First-principles data

ordered Mg₀.₂₅Cd₀.₂₅Hg₀.₂₅Zn₀.₂₅Te (I4̄, no. 82), neutral Cd-on-Mg antisite, supercell of 32 atoms by hybrid DFT (HSE06) -> theoretical widest DOS gap near the Fermi level EF 1.635 eV, theoretical HOMO-LUMO energy gap ΔEHL 1.635 eV
Bi2 Ge1 Te4 (R3m, no. 160), sheet, 1-layer-thick film by DFT (PBEsol) (remark: doubtful: it includes the strain energy of another functional's geometry) -> cleaving energy 0.20 J/m^2
Co1 Ni3 Si8 (P4/mmm, no. 123), neutral missing Co atom, relative to the pure elements, supercell of 48 atoms by DFT (LDA) -> defect formation enthalpy ΔHf 3.63 eV
tungsten mononitride (P6₃mc, no. 186), C substituting for N, 1 out of 18 by DFT (PBEsol) -> energy of substitution 1.71 eV